DFT (PBEsol) run on TaWSi [P-62m] finished: density of states within about 0.2 eV of the Fermi energy = 0.342 states/eV per atom
DFT (r2SCAN) run on Sr2CrNbO6 [C2/m], FM state finished: net magnetization = 0.30 Bohr magnetons per atom